Simulation summary

According to HISS, C15 Co<sub>2</sub>Sc has a computed band-gap energy of 0.00 eV. Measurements on Co2Sc (Fd-3m) find a band gap of 0 eV (MgCu2 type, a metal, no gap).
At the HSE level, GaAuS<sub>2</sub> (space group I-42d) (remark: doubtful: two programs disagree under PBEsol) shows a computed band-gap energy of 1.09 eV.
According to HSE, PbTiScN (space group P-3m1) (ordering with P-3m1 symmetry, 17% of pairs unlike) has a computed band-gap energy of 0.00 eV.
At the evGW0@r2SCAN level, Hg<sub>2</sub>ZnMg<sub>3</sub>S<sub>4</sub>Se<sub>2</sub> (space group P1) shows a computed band-gap energy of 2.93 eV.
At the MS2 level, rutile SnO<sub>2</sub> shows a computed band-gap energy of 1.46 eV. As measured, it has a band gap of 3.5 eV (approximate).
According to r²SCAN, PtCaO<sub>3</sub> (space group P6<sub>3</sub>/mmc) has a computed band-gap energy of 1.86 eV.
According to r²SCAN, hcp Y (space group P6<sub>3</sub>/mmc) has a computed band-gap energy of 0.00 eV. Experimentally, it has a band gap of 0 eV (α, a metal, no gap).
At the HSE06+D3(BJ) level, C<sub>10</sub>H<sub>2</sub>F<sub>4</sub>O<sub>2</sub>S (space group P-1) (under 1 GPa) shows a computed band-gap energy of 4.19 eV.
According to ωB97X, UCa<sub>2</sub>As<sub>2</sub>O<sub>10</sub> (space group C2/m) has a computed band-gap energy of 9.64 eV.
At the r2SCAN+D3(BJ) level, C<sub>12</sub>H<sub>4</sub>I<sub>4</sub>O<sub>2</sub>S<sub>4</sub> (space group P-1) (under 1.5 GPa) shows a computed band-gap energy of 0.00 eV.
At the PBEsol+DMFT level, ZnPd<sub>4</sub>Co (space group P4/mmm) (under 6 GPa) shows a computed band-gap energy of 0.00 eV.
According to GGA-PBEsol, AlSe<sub>2</sub> (space group P1) (remark: doubtful: this method may have relaxed the cell to another structure than the given one) has a computed band-gap energy of 1.01 eV.
At the HSE level, Zr<sub>2</sub>SrBaO<sub>6</sub> (space group R3m) (under 5 GPa) shows a computed band-gap energy of 4.93 eV.
According to HSE, Cu<sub>2</sub>PbSr<sub>3</sub>O<sub>6</sub> (space group P-1) (ordering with P-1 symmetry, 39% of pairs unlike) (remark: doubtful: this method may have relaxed the cell to another structure than the given one) has a computed band-gap energy of 0.85 eV.
At the HSE level, Ru2Ir4CoCu (space group C222) shows a computed band-gap energy of 0.00 eV.
At the HSE level, Bi<sub>3</sub>SnGaZn (space group Imm2) (+2.25% [001]/[100] shear strain) shows a computed band-gap energy of 0.00 eV.
At the TASK level, cubic GeTe (space group Fm-3m) (at 4 GPa) shows a computed band-gap energy of 0.00 eV. Experiment gives GeTe (amorphous) at ambient pressure an optical gap of 0.7 eV (298 K, Tauc gap).
According to r²SCAN, NiY<sub>6</sub>Ge<sub>2</sub> (space group P-62m) has a computed band-gap energy of 0.00 eV.
At the GW (G0W0 from r2SCAN) level, Bi<sub>2</sub>SiN<sub>2</sub>O<sub>2</sub> (space group P-3m1) shows a computed band-gap energy of 1.90 eV.
At the HSE12s level, H<sub>4</sub>NiO<sub>2</sub>F<sub>2</sub> (space group C2/m) shows a computed band-gap energy of 7.29 eV.
At the HISS level, NiPt<sub>9</sub>Ta<sub>2</sub> (space group P4/mmm) shows a computed band-gap energy of 0.00 eV.
According to HSE, Nb<sub>2</sub>BaAg<sub>2</sub>O<sub>7</sub> (space group I4/mmm) has a computed band-gap energy of 2.76 eV.
According to WC, Ga<sub>3</sub>BP<sub>4</sub> (space group Amm2) has a computed band-gap energy of 0.78 eV.
At the GGA-PBEsol level, PtCo<sub>3</sub>Fe<sub>2</sub> (space group P-3m1) (-1.2% axial strain in the [0001] direction) shows a computed band-gap energy of 0.00 eV.
According to HISS, Cu<sub>4</sub>PdCa<sub>5</sub> (space group P4/mmm) (constrained to the Ca<sub>5</sub>PdAg<sub>4</sub> lattice) has a computed band-gap energy of 0.00 eV.
At the HSE level, A15 RhCr<sub>3</sub> (ε<sub>biax</sub> = -0.5% in the (001) plane) shows a computed band-gap energy of 0.00 eV. Experiment gives unstrained RhCr3 (A15, Pm-3n) a band gap of 0 eV (a metal, no gap).
At the LAK level, Co2Si (space group P63/mmc) shows a computed band-gap energy of 0.00 eV. In the lab, Co2Si (Pnma) shows a band gap of 0 eV (metallic, no gap).
According to HISS, Y<sub>2</sub>LaO<sub>4</sub> (space group Cmcm) has a computed band-gap energy of 0.00 eV.
According to PBE0, CO<sub>2</sub> (space group P4<sub>2</sub>/mnm) has a computed band-gap energy of 2.60 eV.
According to r2SCAN+SOC, Ag<sub>2</sub>Rh<sub>4</sub>HfSi (space group P4/mmm) (constrained to the HfRh<sub>4</sub>Zn<sub>2</sub>Si lattice) has a computed band-gap energy of 0.00 eV.
At the r2SCAN+SOC level, LaPdZn (space group Pnma) (+2% uniaxial strain along [001]) shows a computed band-gap energy of 0.00 eV.
At the HSE level, Gd2S3-type Y<sub>2</sub>O<sub>3</sub> (space group Pnma) (ε<sub>biax</sub> = -0.8% in the (001) plane) shows a computed band-gap energy of 4.29 eV. Measurements on unstrained Y2O3 (Ia-3) find a band gap of 5.6 eV (approximate value).